monoclinic zirconium dioxide, vanadium at the Zr position, charge -2, spin 3/2, about C1 symmetry, nucleus: O with 2 Zr at 1.99 to 2.08 Å and 1 V at 2.17 Å, 2.17 Å from the atom with the most spin by r²SCAN on HSE06 geometries (remark: in a test radical the isotropic part was over 25% off the all-electron value) → a<sub>iso</sub>(¹⁷O) 1.15 MHz, ¹⁷O anisotropic HFCC A<sub>aniso</sub> (A∥ = A<sub>iso</sub> + 2A_aniso) -0.14 MHz
gas-phase abstraction reaction of RuF5 with CH3 to give RuF4 and CH3F by CCSD(T)//ωB97X-D3(BJ) (remark: the same calculation in ωB97M-V missed its lab check on activation energies; its basis overbinds saddles with such heavy atoms, so the barrier is probably too low) → activation enthalpy at 298 K (from separated reactants, quintet path) -24.7 kJ/mol
RuTi (Pm-3m), Re migration by the vacancy mechanism, on Ru's site, paired with a vacancy of Ru by r2SCAN (remark: not checked against measurements; activation energies built on it missed their lab check) → activation energy for migration in three dimensions 4.78 eV, highest saddle-point energy for solute jumps, relative to the most stable solute–vacancy pair 4.78 eV
tetragonal (P4mm) PbTiO<sub>3</sub>(001) sandwiched between short-circuited Pt(001) electrodes, 17-cation-plane film, PbO-ended, fcc Pt epitaxially strained to the film, abrupt interfaces, one polar domain, outermost cation layer at the top interface 100 % Ba, negative bound charge at the top interface by RPBE on r²SCAN+rVV10 geometries (remark: not checked against measurements) → electron barrier shift ΔΦ<sub>e</sub> at the upper interface (nonstoichiometric minus stoichiometric) 0.20 eV
thermal ABC-type ALD of TiN (A = Ti(C<sub>6</sub>H<sub>6</sub>)<sub>2</sub>, B = NH<sub>3</sub>, C = H<sub>2</sub>) on N/Ti-terminated TiN(100), doses: 10 Pa for 2 s then 100 Pa for 10 s then 100 Pa for 10 s, with 5 s purges by a mean-field microkinetic model on rev-vdW-DF2 (worse than guessing on published processes) (remark: this model missed its lab check; the model lacks some of a nitride's states, so a lack of growth may be false; growth from the precursor alone may be false; the model has no sink for the precursor's carbon, so any that stays limits growth; no sign that the precursor is stable; the precursor may go on decomposing, so the real window may end far lower) → ALD window upper limit (scan range 50–400 °C) 400 °C
reaction RhCp(CO)2* + O* → Rh(cyclo[CCHCHCHCH])(CO)2* + OH* on Rh(100) by rev-vdW-DF2 (remark: this method missed its lab check; an adsorbate's ring lies on the surface, and has nearly left its metal) → activation energy relative to the separately adsorbed reactants 1.26 eV
product complex of the gas-phase protolysis Ti(N(CH3)2)2Cl2 + HI → Ti(N(CH3)2)Cl2I + HN(CH3)2, calculated as a singlet by r²SCAN-D4//ωB97X-D3(BJ) (remark: not checked against measurements) → enthalpy at 298 K with respect to the infinitely separated reactants -107.2 kJ/mol
HfO<sub>2</sub>:La (6.25 cat%) in the monoclinic P21/c phase with compensating V_O on 1.56% of sites, in-plane lattice fixed to the polar phase's (111) plane at +2% biaxial strain, most stable orientation of this phase, one Hf<sub>30</sub>La<sub>2</sub>O<sub>63</sub> special quasirandom structure by r²SCAN+rVV10 (remark: not checked against measurements) → total energy relative to the ferroelectric orthorhombic (Pca2_1) film -3.6 meV per formula unit
Ni3Sn4 (C2/m), Ni3Sn4-type structure, axes b < c < a, β = 105°, in shear on (010) along [001], other stresses relaxed by r2SCAN → strain energy at 21% shear strain 121.8 meV atom⁻¹, strain energy at 22.8% shear strain 137.4 meV atom⁻¹, strain energy at 24.5% shear strain 151.5 meV atom⁻¹
perovskite superlattice with SrTiO<sub>3</sub> and SrZrO<sub>3</sub> layered parallel to the (001) plane, repeating sequence of 1 then 3 cation planes, unstressed cell by r²SCAN+rVV10 (remark: not checked against measurements) → E − 0.25 E(perovskite SrTiO<sub>3</sub>) − 0.75 E(perovskite SrZrO<sub>3</sub>) 51.5 meV per formula unit
CH<sub>2</sub>CHNH<sub>2</sub>* → CHCHNH<sub>2</sub>* + H* on the Al-terminated NiAl(100) surface by r²SCAN+rVV10//rev-vdW-DF2 (remark: not checked against measurements) → surface reaction energy ΔE, each adsorbate in its own cell -0.22 eV
4H-SiC(11-20) (rest of the surface covered with H), reaction SiCl2(g) + CH3* → CH2(SiHCl2)* (insertion in a surface bond) at a surface Si atom, H adsorbed on a neighboring C atom, simulation cell of 1.07 nm² by HSE06-D3(BJ)//r²SCAN+rVV10 with a CCSD(T) cluster correction (remark: not checked against measurements; a higher saddle may lie on the way) → transition-state energy above the adsorbed reactants 2.24 eV, E(TS) − E(separated reactants) 1.58 eV, E<sub>a</sub> (reverse) 3.50 eV, maximum cumulative rise in energy from any state to a later one on the reaction profile, net of any dips 2.24 eV
Se-doped In<sub>2</sub>O<sub>3</sub> (Ia-3, 9.5×10²⁰ cm⁻³, 3.12% of In sites substituted), periodically repeated neutral dopants, site with 6 O neighbors and point symmetry 1, r2SCAN lattice constants of the pristine host, no SOC by TASK on r²SCAN geometries (remark: not checked against measurements; another form is close in energy, and other methods may prefer it) → E<sub>F</sub> relative to the CB edge 0.990 eV
non-crystalline Ga-Zn oxide of metal composition Ga:Zn = 5:1, O atom (bonded to 3 Ga; 2.85 Å from the defect) at an O vacancy (charge 0; the missing O was bonded to 3 Ga; nearest metals Ga at 1.4 Å, Ga at 1.6 Å, Ga at 2.0 Å, Ga at 2.8 Å and Zn at 3.1 Å) by HSE06 on r²SCAN geometries (remark: such values missed their lab check; a learned potential made the glass) → ¹⁷O quadrupole coupling constant (C_Q) 3.91 MHz
polar Pca2₁ phase of Hf<sub>0.25</sub>Zr<sub>0.75</sub>O<sub>2</sub> with 3.12 cat.% Ca and compensating vacancies on 1.56% of O sites, zero stress, single Zr<sub>24</sub>Hf<sub>7</sub>CaO<sub>63</sub> SQS, homogeneous polarization switching via Pbcm, O ions crossing the cation planes by HSE06 on r²SCAN+rVV10 geometries (remark: not checked against measurements) → activation barrier for ferroelectric switching 169.9 meV per formula unit
bcc Mo Σ17(530)/[001] symmetric tilt GB with W solute atoms, solute concentration per unit boundary area: 1.15 nm⁻² by r2SCAN (remark: this method missed its lab check; the solute's site lies off the boundary plane) → lowest segregation energy E<sub>seg</sub>,min with respect to the most stable solute site in bulk Mo (negative if bound) 0.03 eV